crystal, symmetry, system, method, result
Zr2CuNaF11, P-1, "(010) slab, CuF2-terminated, with F beneath and, on the other side, F-terminated, with F and Zr beneath", r²SCAN, averaged surface energy E_surf 0.54 J/m^2; mean direction-averaged surface stress (tensile positive) 0.0 N/m
MnNiSe2, P-3m1, "(10-11) slab, terminated by half a layer of Ni, with Se beneath", r²SCAN, "Ni magnetic moment (topmost sites, within atomic spheres) 0.94 Bohr magnetons; Mn magnetic moment (topmost sites, within atomic spheres) 4.09 Bohr magnetons"